DFT results

1. MgCN2 (space group R-3m): DFT-PBE mean electron effective mass 0.92 electron masses